Simulation summary

Calculations on Ta2F (space group Fmmm) with r2SCAN+SOC yield an electronic density of states near the Fermi level (within about 0.2 eV) of 0.536 states/eV per atom and a mean Fermi speed of 5.258 10⁵ m/s.